First-principles data

gaseous Ti(C8H9)(C7H7) (C8H9 has SMILES C=CCc1ccc[cH-]1, C7H7 has SMILES C1=CC=C[CH-]C=C1), from the crystal with space group P21/c, 4 formula units per primitive cell, hypothetical packing copied from the Zr analogue, an ordered model of a disordered crystal / rev-vdW-DF2 / dipole moment 1.74 D / mean Ti-C bond length 2.261 Å
surface decomposition of TaI₂* to TaI* + I* on the Si termination of TaSi₂(101̄2) / r2SCAN+rVV10//rev-vdW-DF2 (remark: this method puts whole depositions too far uphill; the surface itself rearranges) / reaction energy (each species adsorbed separately) -0.15 eV
a free-standing (-111) film of 5 cation layers cut from monoclinic (P21/c) ZrO2, with 4 × (O replaced by NH) on each face per 44 Å² cell / r2SCAN+rVV10 (remark: not checked against measurements) / surface energy (mean of both faces, relative to the crystal and free NH3 and H2O at 0 K) 3.0 J/m² / energy relative to the bulk monoclinic (P21/c) phase and free NH3 and H2O at 0 K 838.1 meV per cation / energy change from the bare film (per O replaced by NH, taking up NH3 and giving off H2O, negative if favorable) 1.152 eV
the gas-phase dissociation CBr3 → CBr2 + Br / ωB97M-V//ωB97X-D3(BJ) (remark: not checked against measurements) / bond dissociation energy at 0 K 2.23 eV
OH-terminated amorphous HfO₂ (6.7 OH nm⁻²), reaction O-H* + HfCp2Me2 → O-Hf(C5H5)Me2* + CpH (HfCp2Me2 = bis(cyclopentadienyl)dimethylhafnium) at a full inhibitor layer of acetylacetone (enol) (bound by Hacac + OH* → C5H7O2* + H2O; 3.3 per nm²), less one molecule per cell,, cell footprint 1.19 nm² / r2SCAN+rVV10 (remark: not checked against measurements; from a constrained structure, not a true saddle; one patch of a glass that a learned potential made) / transition-state energy (relative to the separated reactants) 3.50 eV / activation barrier (from the adsorbed state) 4.12 eV / shift of the transition-state energy by the inhibitor (inhibited less uninhibited surface, each at its best site) 3.53 eV
β-gallia (C2/m), defect pair of hydrogen in an interstitial position and hydrogen in an interstitial position, charge 0, Cs symmetry, local vibrational mode: the 2nd highest of 4, mainly a rattling of the whole H2 molecule / RPBE at r2SCAN's lattice (remark: the structure may be metastable in r2SCAN) / harmonic wavenumber 1148 cm-1
rutile stannic oxide (P4₂/mnm), silicon in an interstitial position / r2SCAN with HSE06 band edges + a hydrogenic model with r2SCAN's band mass (remark: a lower state may be missing; the host's gap may be too narrow) / transition level above valence band (+1/0) 2.83 eV / transition level below conduction band (+1/0) 0.02 eV
otherwise H-covered Ge(110), band of the Ge-P stretch of PH2 bonded to Ge (mixed with the motion of the slab's own bonds; one mode per cell) at the reacting site after the step PH3(g) → PH2* + H* (at two bonded surface atoms (bare Ge and bare Ge)), 1.4 nm² cell / r2SCAN+rVV10 (remark: not checked against measurements; this method's intensities are noisy on Si and Ge, and weak ones by twofold or more; the product may have lower forms) / infrared intensity (per cell, field normal to the surface) 1.0 km/mol
amorphous Ga-Zn-O with Ga:Zn = 1:1, Zn atom (with a share of the trapped electrons; neighbours O at 1.96, 2.01 and 2.21 Å; nearest metal Ga at 2.38 Å; 1.82 Å from the defect) at an O vacancy holding one H (charge -1; as H on metal; the missing O was bonded to 2 Ga and 2 Zn; nearest metals Ga at 1.3 Å, Zn at 1.8 Å, Zn at 2.1 Å, Zn at 3.2 Å and Zn at 3.4 Å) / LAK on r2SCAN geometries (remark: such values missed their lab check; a learned potential made the glass; metals trap two of the electrons, and in HSE06 such forms are almost never as stable as charge +1) / quadrupole coupling C_Q of ⁶⁷Zn 21.4 MHz / field-gradient asymmetry η 0.73
bare Cu(111), bis(cyclopentadienyl)ruthenium adsorbed on a full inhibitor layer of butanethiol (bound by BuSH → C4H9S* + ½ H2; 6.1 per nm²), 1.48 nm² cell / rev-vdW-DF2//r2SCAN+rVV10 (remark: not checked against measurements) / molecular adsorption energy (negative if bound) -0.36 eV
HZO (HfZrO₄) (Pc), sodium in an interstitial position, ordered alloy, at the energy minimum of the migration path / PBEsol (remark: a rival form or path lies close; not checked against measurements) / relaxation volume (charge +1, Fermi level at the valence band top) 11.0 Å³ / relaxation volume (charge +1, Fermi level at the conduction band bottom) 13.3 Å³
amorphous InGaZnO_x (In/Ga/Zn molar ratio 3/1/1), 14 Zn atoms, undefected host, quenched structure no. 4 / HSE06 on r2SCAN geometries (remark: such values missed their lab check; a learned potential made the glass) / mean size of the quadrupole coupling C_Q of ⁶⁷Zn (over all) 19.9 MHz / mean size of the quadrupole coupling C_Q of ⁶⁷Zn (over the 10 bonded to 4 O) 20.5 MHz / mean size of the quadrupole coupling C_Q of ⁶⁷Zn (over the 4 bonded to 5 O) 18.4 MHz
the gas-phase dissociation TeH(NHMe)⁻ (in loosely held pieces) → TeH + NHMe⁻ / ωB97M-V//ωB97X-D3(BJ) (remark: not checked against measurements) / dissociation energy at 0 K 1.97 eV
F⁻ production by DEA to gas-phase HfF₂(NH₂) with HfF(NH₂) as the neutral fragment / ωB97M-V//ωB97X-D3(BJ) (remark: not checked against measurements; the spin-orbit correction may lower a closed shell slightly too much) / thermochemical threshold energy at 0 K 3.31 eV
wurtzite Al₀.₆₇Sc₀.₃₃N(0001) film sandwiched between Al-terminated RuAl(001) electrodes under short-circuit conditions, 8 cation monolayers, alloy ordered with zigzag chains of the minor cation, misfit taken up by straining the CsCl-type RuAl, atomically abrupt interfaces, no domain walls / LDA on r2SCAN+rVV10 geometries (remark: the same calculation in HSE06 missed its lab check; the electrode is strained by up to 5.5%) / electron barrier (interface that the polarization points away from) 0.48 eV / electron barrier (interface that the polarization points toward) 0.56 eV / hole barrier (interface that the polarization points away from) 2.28 eV / hole barrier (interface that the polarization points toward) 2.21 eV
a-InGaZnO₄ cooled at a rate of 3 × 10¹² K/s, O atom (neighbours Ga at 1.81 Å (which has 4 O), Zn at 2.01 Å (4 O), In at 2.13 Å (5 O); 2.88 Å from the defect) at an O vacancy (charge 0; the missing O was bonded to 1 In and 2 Ga; nearest metals Ga at 1.5 Å, Ga at 1.7 Å, In at 2.4 Å, In at 3.2 Å and Ga at 3.6 Å) / LAK with a full core hole on r2SCAN geometries (remark: such values missed their lab check; a learned potential made the glass) / shift of the onset of the O K-edge absorption (relative to the same atom without the defect) -0.21 eV / shift of the centroid of the O K-edge absorption (relative to the same atom without the defect) 0.01 eV
tetragonal (P42/nmc) HfO2 with Ti on 12.5% of the cation sites, stress-free, one quasi-random Hf28Ti4O64 cell / PBEsol (remark: the same calculation in r2SCAN+rVV10 missed its lab check; the tetragonal cell is distorted, and is tetragonal only on average) / energy relative to the polar Pca21 phase 37.6 meV per formula unit
pristine TiN(100), reaction GaMe3 → C3H8Ga* + H* (by C-H scission, with the H going to the surface's N; GaMe3 = trimethylgallium), cell footprint 1.16 nm² / r2SCAN+rVV10 (remark: this method missed its lab check on barriers) / activation barrier (from the adsorbed state) 1.37 eV / transition-state energy (relative to the separated reactants) -0.21 eV
5-layer-thick WSe₂ nanosheet stacked in the order AbA, CaC, AbA, CaC, AbA, atomic planes listed from the bottom, A/B/C for anions and a/b/c for cations / rev-vdW-DF2 (remark: not checked against measurements) / spacing between the facing atomic planes of layers 1 and 2 (from the bottom) 3.186 Å / spacing between the facing atomic planes of layers 2 and 3 (from the bottom) 3.186 Å / spacing between the facing atomic planes of layers 3 and 4 (from the bottom) 3.186 Å / spacing between the facing atomic planes of layers 4 and 5 (from the bottom) 3.186 Å
aqueous cleavage of the Sn-O bond of Sn(CH3)(OH)2-OSn(OH)2CH3 (a cluster model of a tin-oxo resist) by acid hydrolysis with H3O⁺, extra explicit H2O: 3, etchant: 1 mol/L, reaction type: hydrolysis / LC-ωPBE-D3(BJ)/SMD//B3LYP-D4 (remark: this method missed its lab check; includes the metal's uptake of water; the metal may hold too few waters; forms with a further bridge, which can be much lower, were left out) / Gibbs energy of the reactant complex relative to the separated reactants (25 °C) -23.7 kJ/mol / Gibbs energy of the product complex relative to the separated reactants (25 °C) -11.2 kJ/mol
bare Ru(0001) slab, reaction AlMe3 → C3H8Al* + H* (by C-H scission; AlMe3 = trimethylaluminium) at a full inhibitor layer of (dimethylamino)trimethylsilane (bound by SiMe3(NMe2) → SiC5H14N* + ½ H2; 1.9 per nm²), cell footprint 1.57 nm² / rev-vdW-DF2//r2SCAN+rVV10 (remark: not checked against measurements; the inhibitors move aside, over an unknown barrier) / reaction energy (from the separated reactants to the adsorbed products) -1.63 eV
HfO₂:Zr (Pca2₁, Zr on 75% of cation sites), fully relaxed, single Zr₂₄Hf₈O₆₄ SQS / r2SCAN / mean static permittivity (at fixed strain) 24.7 / static permittivity along the long axis a (at fixed strain) 21.2 / static permittivity along b (at fixed strain) 26.9 / static permittivity along the polar axis c (at fixed strain) 26.0
carbon atom replacing indium in a free-standing InSe monolayer / r2SCAN+rVV10 (remark: not checked against measurements) / formation energy when neutral (from graphite and solid In) 5.17 eV
pentatungsten trisilicide (W₅Si₃) (I4/mcm), off-center Cl_W, W at the 16k position / r2SCAN (remark: not checked against measurements) / formation energy relative to that of Cl's most stable site (extreme W-rich limit, where a native defect costs no energy) 0.13 eV / formation energy relative to that of Cl's most stable site (extreme Si-rich limit, where a native defect costs no energy) 0.00 eV / formation energy relative to that of Cl's most stable site (chemical potentials midway between their two extremes) 0.00 eV
isolated neutral S–Ar diatomic system, interaction energy as a fraction of the bare internuclear repulsion, lowest state identified / scalar-relativistic r2SCAN (remark: not checked against measurements) / screening function (2.8 Å apart) 9.84e-05 / screening function (3 Å apart) 3.83e-05 / screening function (3.25 Å apart) 3.99e-06
SiO₂(101) (α-cristobalite) with 4.9 F nm⁻², ligand transfer F* + BBr3 → Br* + BFBr2, which hands Br to a top Si atom (originally bonded to 3 O and 1 F), simulation cell with a 1.63 nm² cross-section parallel to the surface / transition-state theory on r2SCAN+rVV10 (remark: this method missed its lab check on barriers) / log10 of the rate of crossing the barrier in s⁻¹ (from the gas at 1 Torr, per free site, 150 °C) -12.8 / log10 of the rate of crossing the barrier in s⁻¹ (from the gas at 1 Torr, per free site, 250 °C) -10.3 / log10 of the rate of crossing the barrier in s⁻¹ (from the gas at 1 Torr, per free site, 350 °C) -8.5 / log10 of the rate constant of crossing the barrier in s⁻¹ (from the adsorbed state, 150 °C) -5.0 / log10 of the rate constant of crossing the barrier in s⁻¹ (from the adsorbed state, 250 °C) -1.8 / log10 of the rate constant of crossing the barrier in s⁻¹ (from the adsorbed state, 350 °C) 0.4
isolated neutral Ne–Xe diatomic system, unrestricted formalism, lowest electronic state obtained / scalar-relativistic r2SCAN / net number of unpaired spins (0.5 Å apart) 2 / net number of unpaired spins (0.6 Å apart) 0.00 / net number of unpaired spins (0.7 Å apart) 0.00 / net number of unpaired spins (0.8 Å apart) 0.00 / net number of unpaired spins (0.9 Å apart) 0.00 / net number of unpaired spins (1 Å apart) 0.00
LaMo6S8 (R-3), r2SCAN structure / HSE06 + Boltzmann transport with a constant mean free path (remark: not checked against measurements) / transverse orbital magnetoresistance Δρ/ρ (averaged over three axes, with field times mean free path at 100 T nm) 1.3 % / transverse orbital magnetoresistance Δρ/ρ (averaged over three axes, with field times mean free path at 1000 T nm) 31 % / longitudinal orbital magnetoresistance Δρ/ρ (averaged over three axes, with field times mean free path at 100 T nm) 0.52 % / longitudinal orbital magnetoresistance Δρ/ρ (averaged over three axes, with field times mean free path at 1000 T nm) 17 %
H at the coincidence-site interface joining Mo(001) to TiN(001), 1 solute per 0.79 nm², 8:9 surface unit cell match, twist angle 45°, TiN strain -0.7% and -0.7% / PBEsol (remark: the same calculation in r2SCAN missed its lab check; an idealized interface, with no sites tried inside the TiN) / Rice-Wang change in the work of separation per solute atom (negative if embrittling) (solute on the TiN fracture surface) 0.68 eV
Al_Zr in a stack of (010)-oriented m-ZrO₂ between (001)-oriented TiN electrodes, interface #1, 2.4 Å from the electrode's outermost atomic layer, first shell of 1 N and 6 O, 9.2×10¹³/cm² / LAK (remark: one site in one model; not checked against measurements) / formation energy at the electrode's Fermi level (against fcc Al and hcp Zr) 1.88 eV
amorphous InGaZnO_x (In/Ga/Zn molar ratio 2/1/2), O atom (bonded to 1 In, 1 Ga and 1 Zn; 3.26 Å from the defect) at an O vacancy (charge 0; the missing O was bonded to 1 In, 1 Ga and 2 Zn; nearest metals Zn at 1.5 Å, Ga at 1.7 Å, In at 1.9 Å, Zn at 2.6 Å and Zn at 3.6 Å) / r2SCAN (remark: such values missed their lab check; a learned potential made the glass) / quadrupole coupling C_Q of ¹⁷O 3.29 MHz / field-gradient asymmetry η 0.67
gas-phase dissociative attachment (e + In(O₂CH)₃ → O₂CH + In(O₂CH)₂⁻) / ωB97M-V//ωB97X-D3(BJ) (remark: not checked against measurements) / thermochemical threshold energy at 0 K 1.36 eV